amorphous SiO2 with 4.1 OH/nm², reaction [C5H9O2]* + Ru(EtCp)2 → EtCp* + [C5H9O2]Ru(EtCp) (Ru(EtCp)2 = bis(ethylcyclopentadienyl)ruthenium) at a full inhibitor layer of pivalic acid (bound by tBuCOOH + OH* → C5H9O2* + H2O; 2.8 per nm²), 1.45 nm² periodic slab model; rev-vdW-DF2//r²SCAN+rVV10 (remark: not checked against measurements; from a constrained structure, not a true saddle; one patch of a glass that a learned potential made; the slab has a lower form); transition-state energy (relative to the separated reactants) 4.03 eV; activation barrier (from the adsorbed state) 4.61 eV
amorphous Al2O3 with 7.2 OH/nm², reaction [C4H10Si]H* + MoCl5 → [C4H10Si]MoCl4* + HCl at a full inhibitor layer of butylsilane (bound by SiH3(nBu) + H* → SiC4H11* + H2; 2.7 per nm²), less one molecule per cell,, 1.11 nm² periodic slab model; r²SCAN+rVV10 (remark: not checked against measurements; one patch of a glass that a learned potential made; the slab has a lower form); transition-state energy (relative to the separated reactants) -0.20 eV; activation barrier (from the adsorbed state) 1.07 eV; reaction energy (from the separated reactants to the adsorbed products) -0.57 eV; reaction energy (from the separated reactants to the separated products) -0.23 eV
amorphous SiOCN containing 11 atomic percent hydrogen (modeled as Si40O40N18C10H14), reaction Si-N + HCl → Si-Cl + H-N of one molecule with one Si-N bond, one representative 1.81 Å bond, attacked Si coordinated by 2 O and 2 N, leaving N by 3 Si at 106° and 127° to that bond; rev-vdW-DF2 on r²SCAN+rVV10 geometries (remark: barely checked against measurements; the glass is a bond-switching model; probably about 0.2 eV too low, to judge by coupled cluster on molecules); transition-state energy (relative to the free gas and the empty glass) 1.42 eV; activation barrier (from the molecule's lowest state beside the bond) 1.42 eV
clean W(110) surface, reaction AlMe2(OiPr) → AlMe(OiPr)* + Me* (AlMe2(OiPr) = isopropoxodimethylaluminium) at a full inhibitor layer of acetic acid (bound by AcOH → C2H3O2* + ½ H2; 7.4 per nm²), 1.48 nm² periodic slab model; r²SCAN+rVV10 (remark: not checked against measurements; from a constrained structure, not a true saddle; the inhibitors move aside, over an unknown barrier); transition-state energy (relative to the separated reactants) 5.26 eV; activation barrier (from the adsorbed state) 6.76 eV; shift of the transition-state energy by the inhibitor (inhibited less uninhibited surface, each at its best site) 8.24 eV
hydrogenated amorphous silicon carbide (SiC:H) with 42% H (modelled as Si40C44H60), reaction Si-H + HF → Si-F + H2 of one molecule with one Si-H bond, at one 1.51 Å bond picked as typical, with the attacked Si bonded to 1 H and 3 C, and the leaving H to 1 Si; r²SCAN on r²SCAN+rVV10 geometries (remark: barely checked against measurements; the glass is a bond-switching model; probably about 0.2 eV too low, to judge by coupled cluster on molecules); transition-state energy (relative to the free gas and the empty glass) 1.39 eV; activation barrier (from the molecule's lowest state beside the bond) 1.61 eV
a-Si3N4 with an areal density of 4.3 per nm² for NH2 and 4.3 per nm² for NH, reaction N-H* + Mo(NtBu)2(NMe2)2 → N-Mo(NtBu)2(NMe2)* + HNMe2 (Mo(NtBu)2(NMe2)2 = bis(tert-butylimido)bis(dimethylamido)molybdenum) at a full inhibitor layer of butanal (bound by butanal → C4H8O*; 0.9 per nm²), 1.16 nm² periodic slab model; rev-vdW-DF2//r²SCAN+rVV10 (remark: not checked against measurements; its edge-sharing tetrahedra may be unusually reactive; one patch of a glass that a learned potential made; the slab has a lower form); transition-state energy (relative to the separated reactants) -0.21 eV; shift of the transition-state energy by the inhibitor (inhibited less uninhibited surface, each at its best site) 0.02 eV; reaction energy (from the separated reactants to the adsorbed products) -0.89 eV; reaction energy (from the separated reactants to the separated products) -0.56 eV
clean Ru(0001) surface, reaction [C5H6O2]H* + Ta(NMe2)5 → [C5H6O2]Ta(NMe2)4* + HNMe2 (Ta(NMe2)5 = pentakis(dimethylamido)tantalum) at a full inhibitor layer of acetylacetone (enol) (bound by Hacac → C5H7O2* + ½ H2; 2.5 per nm²), 1.57 nm² periodic slab model; rev-vdW-DF2//r²SCAN+rVV10 (remark: not checked against measurements; from a constrained structure, not a true saddle); transition-state energy (relative to the separated reactants) 0.09 eV; activation barrier (from the adsorbed state) 0.99 eV
clean Cu(111) surface, reaction HfCp(NMe2)3 → C11H22HfN3* + H* (by C-H scission; HfCp(NMe2)3 = (cyclopentadienyl)tris(dimethylamido)hafnium) at a full inhibitor layer of diethyl sulfide (bound by Et2S → C4H9S* + ½ H2; 2.7 per nm²), less one molecule per cell,, 1.48 nm² periodic slab model; rev-vdW-DF2//r²SCAN+rVV10 (remark: not checked against measurements; an unconfirmed saddle); transition-state energy (relative to the separated reactants) 0.07 eV; activation barrier (from the adsorbed state) 0.87 eV; shift of the transition-state energy by the inhibitor (inhibited less uninhibited surface, each at its best site) 0.41 eV
amorphous TiO2 with 4.1 OH/nm², reaction [C6H5N]H* + Hf(NMe2)4 → [C6H5N]Hf(NMe2)3* + HNMe2 (Hf(NMe2)4 = tetrakis(dimethylamido)hafnium) at a full inhibitor layer of aniline (bound by aniline + OH* → C6H6N* + H2O; 2.7 per nm²), 1.46 nm² periodic slab model; r²SCAN+rVV10 (remark: not checked against measurements; one patch of a glass that a learned potential made); transition-state energy (relative to the separated reactants) -0.50 eV; activation barrier (from the adsorbed state) 1.81 eV; reaction energy (from the separated reactants to the adsorbed products) -1.53 eV; reaction energy (from the separated reactants to the separated products) -0.86 eV
amorphous HfO2 with 6.7 OH per nm², reaction MoCl5 → MoCl4* + Cl*, 1.19 nm² cell; optB88-vdW//r²SCAN+rVV10 (remark: r2SCAN+rVV10 missed its lab check on barriers; one patch of a glass that a learned potential made; other bonds change too); transition-state energy (relative to the separated reactants) -2.36 eV
H-covered (000-1) surface of the 4H polytype of SiC, with bilayer steps, reaction SiH2(g) + H* → SiH3* (insertion in a surface bond) at a surface Si atom at a step's edge, 2.62 nm² simulation cell; ωB97M-V//r²SCAN+rVV10 (remark: not checked against measurements; a structure isn't fully relaxed); transition-state energy (relative to the separated reactants) -0.65 eV
bare TiN(100), reaction [C5H7O2]* + Mo(PhEt)2 → [C5H7O2]Mo(PhEt)* + PhEt (Mo(PhEt)2 = bis(ethylbenzene)molybdenum) at a full inhibitor layer of acetylacetone (enol) (bound by Hacac → C5H7O2* + ½ H2; 3.4 per nm²), less one molecule per cell,, 1.78 nm² cell; optB88-vdW//r²SCAN+rVV10 (remark: not checked against measurements; from a constrained structure, not a true saddle); transition-state energy (relative to the separated reactants) 2.07 eV
amorphous Ta2O5 with 4.7 OH per nm², reaction O-H* + Hf(MeCp)2Me(OMe) → O-Hf(MeCp)2Me* + MeOH (Hf(MeCp)2Me(OMe) = methoxo(methyl)bis(methylcyclopentadienyl)hafnium), 1.27 nm² cell; optB88-vdW//r²SCAN+rVV10 (remark: r2SCAN+rVV10 missed its lab check on barriers; one patch of a glass that a learned potential made; the slab has a lower form); transition-state energy (relative to the separated reactants) -1.27 eV
Cu2O(100) with 5.6 bridging OH per nm² (a model of copper's native oxide), reaction C4H10O3P* + H2 → BuPO3H2 + H* at a full inhibitor layer of butylphosphonic acid (bound by BuPO3H2 + OH* → PC4H10O3* + H2O; 5.6 per nm²), 1.43 nm² cell; optB88-vdW//r²SCAN+rVV10 (remark: r2SCAN+rVV10 missed its lab check on layers' densities and losses; a higher saddle may lie on the way; a lower path may exist); transition-state energy (relative to the separated reactants) 1.57 eV; largest barrier from a minimum on the path itself 0.69 eV
amorphous La2Si2O7, reaction Si-O + H2O → Si-OH + H-O of one molecule with one Si-O bond, at one 1.6 Å bond picked as typical, with the attacked Si bonded to 4 O, and the leaving O to 1 Si and 2 La at angles of 124° and 134° to the bond; r²SCAN on r²SCAN+rVV10 geometries (remark: barely checked against measurements; a learned potential made the glass; other bonds change too; probably about 0.2 eV too low, to judge by coupled cluster on molecules; the search is unsure in glasses with a metal; the highest of 3 saddles; a higher saddle may lie on the way); transition-state energy (relative to the free gas and the empty glass) 1.21 eV
amorphous SiBCN containing 8 atomic percent hydrogen (modeled as Si28B24N54C8H10), reaction Si-C + HF → Si-F + H-C of one molecule with one Si-C bond, cleavage of one 1.82 Å bond selected for a low-lying TS, attacked Si coordinated to 3 N and 1 C, departing C to 1 B and 2 Si at 106° and 133° relative to the cleaved bond; PBE0-D3(BJ) on r²SCAN+rVV10 geometries (remark: barely checked against measurements; the glass is a bond-switching model; other bonds change too; this glass's gap and easiest reactions may be those of defects; probably about 0.2 eV too low, to judge by coupled cluster on molecules; the attacked bond doesn't fully break; counted from a lower form of the glass); transition-state energy (relative to the free gas and the empty glass) -0.40 eV
hydroxylated m-ZrO2(-111), bridging OH coverage 4.5 nm⁻², reaction O-H* + HfCp(OMe)3 → O-Hf(C5H5)(OMe)2* + MeOH (HfCp(OMe)3 = (cyclopentadienyl)trimethoxohafnium), 1.33 nm² periodic slab model; optB88-vdW//r²SCAN+rVV10 (remark: r2SCAN+rVV10 missed its lab check on barriers; a lower path may exist); transition-state energy (relative to the separated reactants) -2.25 eV
clean Mo(110) surface, reaction Ru(EtCp)2 → C14H17Ru* + H* (by C-H scission; Ru(EtCp)2 = bis(ethylcyclopentadienyl)ruthenium) at a full inhibitor layer of aniline (bound by aniline → C6H6N* + ½ H2; 2.6 per nm²), 1.54 nm² periodic slab model; r²SCAN+rVV10 (remark: not checked against measurements; an unconfirmed saddle); transition-state energy (relative to the separated reactants) 1.80 eV; activation barrier (from the adsorbed state) 2.61 eV; shift of the transition-state energy by the inhibitor (inhibited less uninhibited surface, each at its best site) 4.89 eV
organosilica glass (SiCOH) with Si:CH3 = 3:1 (model composition Si30C10O55H30), reaction Si-O + NH3 → Si-NH2 + H-O of one molecule with one Si-O bond, at a typical Si–O–Si linkage of 153°, breaking bond 1.6 Å, target Si bonded to 4 O, leaving O to 2 Si; r²SCAN+rVV10 (remark: barely checked against measurements; the glass is a bond-switching model; probably about 0.2 eV too low, to judge by coupled cluster on molecules); transition-state energy (relative to the free gas and the empty glass) 1.74 eV; activation barrier (from the molecule's lowest state beside the bond) 0.55 eV
amorphous Si2N2O network, reaction Si-N + H2 → Si-H + H-N of one molecule with one Si-N bond, one bond selected for low TS and product energies, r = 1.88 Å, CN(attacked Si) = 4 N, CN(leaving N) = 3 Si, angles to the bond at the leaving atom 89° and 156°; r²SCAN+rVV10 (remark: barely checked against measurements; a learned potential made the glass; probably about 0.2 eV too low, to judge by coupled cluster on molecules); transition-state energy (relative to the free gas and the empty glass) 1.08 eV; activation barrier (from the molecule's lowest state beside the bond) 0.55 eV
clean Pt(111) surface, reaction Mo(PhEt)2 → Mo(PhEt)* + PhEt* (Mo(PhEt)2 = bis(ethylbenzene)molybdenum), 1.07 nm² periodic slab model; RPBE//r²SCAN+rVV10 (remark: r2SCAN+rVV10 missed its lab check on barriers; a structure isn't fully relaxed; from a constrained structure, not a true saddle; its electronic state is in doubt); transition-state energy (relative to the separated reactants) 0.43 eV
amorphous GeSe2 network, reaction Se-Se + HF → Se-F + H-Se of one molecule with one Se-Se bond, at one 2.36 Å bond picked as typical, with the attacked Se bonded to 1 Se and 1 Ge, and the leaving Se to 1 Ge and 1 Se at an angle of 98° to the bond; rev-vdW-DF2 on r²SCAN+rVV10 geometries (remark: barely checked against measurements; a learned potential made the glass; probably about 0.2 eV too low, to judge by coupled cluster on molecules; the attacked bond doesn't fully break; a higher saddle may lie on the way); transition-state energy (relative to the free gas and the empty glass) 1.71 eV; activation barrier (from the molecule's lowest state beside the bond) 2.06 eV